Computed values

amorphous SiO₂ with an areal OH density of 4.1 groups/nm², reaction O-SiH(NMe2)2* → O-SiH2(NMe2)* + MeN=CH2 (β-hydride elimination; following O-H* + SiH(NMe2)3 → O-SiH(NMe2)2* + HNMe2; the grafted Si is bonded to one O of the surface), in-plane supercell area 1.45 nm²
functional: HSE06-D3(BJ)//r²SCAN+rVV10
remark: not checked against measurements; one patch of a glass that a learned potential made
energy change of reaction, final state = separated products: 2.39 eV
reaction energy to the separated products at the best site found: 2.20 eV
reaction energy to the adsorbed products, before desorption: 1.58 eV
E_des (product): 0.81 eV

a free-standing (001) film of 5 cation layers cut from monoclinic (P21/c) Hf0.5Zr0.5O2, Hf and Zr in alternate planes, bare
functional: r²SCAN+rVV10
remark: not checked against measurements
ECoN in cation layer 1 (numbered from the side with the higher vacuum level): 4.9
ECoN in cation layer 2 (numbered from the side with the higher vacuum level): 6.3
ECoN in cation layer 3 (numbered from the side with the higher vacuum level): 6.5
ECoN in cation layer 4 (numbered from the side with the higher vacuum level): 6.2
ECoN in cation layer 5 (numbered from the side with the higher vacuum level): 4.9

an isolated pair of neutral He and Os atoms, lowest electronic state found, relative to the separate atoms
functional: scalar-relativistic r²SCAN
remark: not checked against measurements
interaction energy ΔE_int at 0.35 Å: 688.0 eV
interaction energy ΔE_int at 0.4 Å: 485.5 eV
interaction energy ΔE_int at 0.45 Å: 349.0 eV
interaction energy ΔE_int at 0.5 Å: 254.7 eV

Ru 6-mer on Si(111) with a complete CH₃ termination of one CH₃ on every top Si atom, lowest-lying isomer found, unreacted with the support
functional: HSE06+D3(BJ)//r²SCAN+rVV10
remark: the same calculation in r2SCAN+rVV10 missed its lab check; may include a change of the surface itself; an atom lies within the surface; includes the cost of raising sunken adatoms to the surface; the program warned about an electronic state
cluster binding energy per atom vs. separated adatoms on the surface (positive = bound): -1.71 eV

amorphous InGaZnO4 of low density (5.53 g/cm³), Ga atom (bonded to 4 O at 1.83 to 1.87 Å), defect-free, quenched sample 8
functional: r²SCAN with semicore states
remark: such values missed their lab check; a learned potential made the glass
⁷¹Ga C_Q: -15.7 MHz

Ru(0001)-p(2×2)-O (θ = 1/4, hcp sites), Cl atom (bonded to Si) of intact adsorbed SiH2Cl2, surface concentration Γ = 0.99 nm⁻²
functional: r²SCAN on r²SCAN+rVV10 geometries
remark: at best metastable, as a reacted form is lower
Bader charge on Cl in the ground state: -0.75 e

amorphous gallium zinc oxide with an atomic Ga:Zn ratio of 5:1, Ga atom (with a share of the trapped electrons; neighbours O at 1.91, 1.91 and 1.92 Å; nearest metal Ga at 2.48 Å; 2.0 Å from the defect) at an O vacancy holding one H (charge -1; as H on metal; the missing O was bonded to 3 Ga; nearest metals Ga at 1.3 Å, Ga at 2.0 Å, Ga at 2.4 Å, Ga at 3.0 Å and Ga at 3.5 Å)
functional: DFT-r2SCAN
remark: not checked against measurements; a learned potential made the glass; metals trap two of the electrons, and in HSE06 such forms are almost never as stable as charge +1; without the cell's charged background, about 0.2 eV higher per unit of positive charge; with the core hole its sign may differ
initial-state chemical shift of the Ga 1s binding energy from its mean in the defect-free film: -0.22 eV
initial-state ΔBE(Ga 1s) vs. the same atom without the defect: -0.40 eV

electron-induced heterolytic cleavage AsOCl → AsCl⁺ + O⁻ in the gas phase
functional: CCSD(T)//ωB97X-D3(BJ)
remark: not checked against measurements
0 K thermochemical limit for the reaction: 12.80 eV

amorphous oxide with a metal composition of In:Ga:Zn = 1:3:2, O atom (bonded to 1 Ga and 2 Zn at 1.82 to 1.97 Å), melt-quench model no. 4, without defects
functional: r²SCAN with semicore states
remark: such values missed their lab check; a learned potential made the glass
electric quadrupole coupling constant C_Q of the O-17 nucleus: 4.00 MHz

amorphous HfO₂ surface with OH at an areal density of 6.7 nm⁻², C atom (bonded to O, and to Hf of the surface) of intact adsorbed CO, surface concentration Γ = 0.84 nm⁻²
functional: r²SCAN+rVV10
remark: one small patch, and a learned potential made the glass
d(C–O): 1.13 angstrom
distance from adsorbate C to the bonded surface Hf atom: 2.58 angstrom
vertical distance above the highest heavy atom of the adsorbate-free surface: -1.5 angstrom

4H-SiC [P63mc], B on C's site next to interstitial O, 4H polytype, charge 0, spin 1/2, on the hexagonal site of C, about Cs symmetry, nucleus: B with 1 O at 1.40 Å and 3 Si at 1.89 to 2.09 Å, part of the defect and with the most spin
functional: r²SCAN on HSE06 geometries
remark: this charge is never the stable one
boron-11 quadrupole coupling constant (QCC): -2.52 MHz
site spin magnetisation (Voronoi-cell integration): 0.434 electrons

(0001) LaF₃, ligand transfer F* + Al(CH3)3 → CH3* + AlF(CH3)2, which hands CH3 to a top La atom (originally bonded to 9 F), 1.33 nm² slab cell
functional: transition-state theory on HSE06-D3(BJ)//r²SCAN+rVV10
remark: r2SCAN+rVV10 missed its lab check on barriers; a higher saddle may lie on the way; a lower path may exist; the products lie above the transition state
log10 of the rate per empty site in s⁻¹ for gas-phase reactant at 1 Torr crossing the barrier at 350 °C: -1.9
log10(k/s⁻¹) from the adsorbed state at 150 °C: -7.3
log10(k/s⁻¹) from the adsorbed state at 250 °C: -3.6
log10(k/s⁻¹) from the adsorbed state at 350 °C: -1.1